compound  space group  system  theory  result  experiment
SnGeO4  P2/c  temperature: 300, bands: hse06, carriers: electrons, doping: 19  AMSET (r2SCAN's bands fitted to HSE06's, with spin-orbit coupling)  AMSET-calculated electron mobility μe at room temperature 341 cm2/V·s; second-best-axis μn at room temperature computed with AMSET 336 cm2/V·s; Fröhlich scattering fraction for electrons in the impurity-free crystal at room temperature 94 %; electron POP scattering rate at room temperature (undoped crystal) 20.3 per ps; electron drift mobility μ computed using AMSET at a carrier density of 10¹⁹ cm⁻³ and 300 K 206 cm2/V·s; AMSET n-type conductivity at room temperature for n = 10¹⁹ cm⁻³ 330 S/cm  -
orthorhombic Al2 Sb6 Sr5  Pbam  temperature: 300, bands: hse06, carriers: electrons, doping: 19  AMSET without the carriers' screening of phonons (r2SCAN's bands fitted to HSE06's, with spin-orbit coupling)  AMSET-calculated electron mobility μe at room temperature 88 cm2/V·s; second-best-axis μn at room temperature computed with AMSET 120 cm2/V·s; Fröhlich scattering fraction for electrons in the impurity-free crystal at room temperature 93 %; electron POP scattering rate at room temperature (undoped crystal) 54.4 per ps; electron drift mobility μ computed using AMSET at a carrier density of 10¹⁹ cm⁻³ and 300 K 67 cm2/V·s; AMSET n-type conductivity at room temperature for n = 10¹⁹ cm⁻³ 107 S/cm  -
rhombohedral Ga1 In1 O3  R3c  temperature: 300, carriers: electrons, doping: 19  AMSET in r2SCAN with spin-orbit coupling  AMSET-calculated electron mobility μe at room temperature 317 cm2/V·s; S (AMSET, ne = 10¹⁹ cm⁻³, T = 300 K) -97 uV/K; peak n-type thermoelectric power factor S²σ at room temperature from AMSET 3.5 μW/(cm K²)  Ga1 In1 O3 (amorphous): electron mobility 1 cm²/(V s) (film, 1e+18 carriers per cm³, Hall mobility, approximate, 50% Ga ion content)
tetragonal Ag2 Ge1 Te4 Zn1  I-4  temperature: 300, bands: hse06, carriers: electrons, doping: 19  AMSET without the carriers' screening of phonons (r2SCAN's bands fitted to HSE06's, with spin-orbit coupling)  AMSET-calculated electron mobility μe at room temperature 361 cm2/V·s; second-best-axis μn at room temperature computed with AMSET 364 cm2/V·s; Fröhlich scattering fraction for electrons in the impurity-free crystal at room temperature 83 %; electron POP scattering rate at room temperature (undoped crystal) 14.2 per ps; electron drift mobility μ computed using AMSET at a carrier density of 10¹⁹ cm⁻³ and 300 K 199 cm2/V·s; AMSET n-type conductivity at room temperature for n = 10¹⁹ cm⁻³ 319 S/cm  -
CaCo4Sn2Sb10  P1  temperature: 300, bands: hse06, carriers: electrons, doping: 19  AMSET without the carriers' screening of phonons (r2SCAN's bands fitted to HSE06's, with spin-orbit coupling)  AMSET-calculated electron mobility μe at room temperature 187 cm2/V·s; second-best-axis μn at room temperature computed with AMSET 164 cm2/V·s; Fröhlich scattering fraction for electrons in the impurity-free crystal at room temperature 96 %; electron POP scattering rate at room temperature (undoped crystal) 18.7 per ps; electron drift mobility μ computed using AMSET at a carrier density of 10¹⁹ cm⁻³ and 300 K 145 cm2/V·s; AMSET n-type conductivity at room temperature for n = 10¹⁹ cm⁻³ 232 S/cm  -
double perovskite Cs2CuSbCl6  -  temperature: 300, bands: hse06, carriers: electrons, doping: 19  AMSET without the carriers' screening of phonons (r2SCAN's bands fitted to HSE06's, with spin-orbit coupling)  AMSET-calculated electron mobility μe at room temperature 23 cm2/V·s; second-best-axis μn at room temperature computed with AMSET 23 cm2/V·s; Fröhlich scattering fraction for electrons in the impurity-free crystal at room temperature 97 %; electron POP scattering rate at room temperature (undoped crystal) 189.9 per ps; electron drift mobility μ computed using AMSET at a carrier density of 10¹⁹ cm⁻³ and 300 K 21 cm2/V·s; AMSET n-type conductivity at room temperature for n = 10¹⁹ cm⁻³ 33 S/cm  -
rhombohedral Ge1 Sn1 Te2  R3m  temperature: 300, bands: hse06, carriers: electrons, doping: 19  AMSET without the carriers' screening of phonons (r2SCAN's bands fitted to HSE06's, without spin-orbit coupling)  AMSET-calculated electron mobility μe at room temperature 533 cm2/V·s; second-best-axis μn at room temperature computed with AMSET 435 cm2/V·s; Fröhlich scattering fraction for electrons in the impurity-free crystal at room temperature 79 %; electron POP scattering rate at room temperature (undoped crystal) 14.1 per ps; electron drift mobility μ computed using AMSET at a carrier density of 10¹⁹ cm⁻³ and 300 K 490 cm2/V·s; AMSET n-type conductivity at room temperature for n = 10¹⁹ cm⁻³ 785 S/cm  -
ilmenite-type zinc metagermanate  -  temperature: 300, bands: hse06, carriers: electrons, doping: 19  AMSET (r2SCAN's bands fitted to HSE06's, with spin-orbit coupling)  AMSET-calculated electron mobility μe at room temperature 203 cm2/V·s; second-best-axis μn at room temperature computed with AMSET 209 cm2/V·s; Fröhlich scattering fraction for electrons in the impurity-free crystal at room temperature 95 %; electron POP scattering rate at room temperature (undoped crystal) 30.1 per ps; electron drift mobility μ computed using AMSET at a carrier density of 10¹⁹ cm⁻³ and 300 K 158 cm2/V·s; AMSET n-type conductivity at room temperature for n = 10¹⁹ cm⁻³ 253 S/cm  -
CuCdAuSiTe4  I-4  temperature: 300, bands: hse06, carriers: electrons, doping: 19  AMSET without the carriers' screening of phonons (r2SCAN's bands fitted to HSE06's, with spin-orbit coupling)  AMSET-calculated electron mobility μe at room temperature 930 cm2/V·s; second-best-axis μn at room temperature computed with AMSET 902 cm2/V·s; Fröhlich scattering fraction for electrons in the impurity-free crystal at room temperature 92 %; electron POP scattering rate at room temperature (undoped crystal) 13.5 per ps; electron drift mobility μ computed using AMSET at a carrier density of 10¹⁹ cm⁻³ and 300 K 369 cm2/V·s; AMSET n-type conductivity at room temperature for n = 10¹⁹ cm⁻³ 591 S/cm  -
Mg7Sn2Sb2  Fd-3m  temperature: 300, bands: hse06, carriers: electrons, doping: 19  AMSET without the carriers' screening of phonons (r2SCAN's bands fitted to HSE06's, with spin-orbit coupling)  AMSET-calculated electron mobility μe at room temperature 175 cm2/V·s; second-best-axis μn at room temperature computed with AMSET 175 cm2/V·s; Fröhlich scattering fraction for electrons in the impurity-free crystal at room temperature 99 %; electron POP scattering rate at room temperature (undoped crystal) 41.9 per ps; electron drift mobility μ computed using AMSET at a carrier density of 10¹⁹ cm⁻³ and 300 K 133 cm2/V·s; AMSET n-type conductivity at room temperature for n = 10¹⁹ cm⁻³ 213 S/cm  -
LaIr4Sn2GeSb9  P1  temperature: 300, bands: hse06, carriers: electrons, doping: 19  AMSET without the carriers' screening of phonons (r2SCAN's bands fitted to HSE06's, with spin-orbit coupling)  AMSET-calculated electron mobility μe at room temperature 44 cm2/V·s; second-best-axis μn at room temperature computed with AMSET 44 cm2/V·s; Fröhlich scattering fraction for electrons in the impurity-free crystal at room temperature 95 %; electron POP scattering rate at room temperature (undoped crystal) 57.0 per ps; electron drift mobility μ computed using AMSET at a carrier density of 10¹⁹ cm⁻³ and 300 K 39 cm2/V·s; AMSET n-type conductivity at room temperature for n = 10¹⁹ cm⁻³ 62 S/cm  -
CuZnAuSiTe4  I-4  -  AMSET without the carriers' screening of phonons (r2SCAN's bands fitted to HSE06's, with spin-orbit coupling)  AMSET-calculated electron mobility μe at room temperature 525 cm2/V·s; S (AMSET, ne = 10¹⁹ cm⁻³, T = 300 K) -198 uV/K; second-best-axis μn at room temperature computed with AMSET 546 cm2/V·s; electron POP scattering rate at room temperature (undoped crystal) 12.5 per ps; Fröhlich scattering fraction for electrons in the impurity-free crystal at room temperature 84 %; AMSET n-type conductivity at room temperature for n = 10¹⁹ cm⁻³ 444 S/cm  -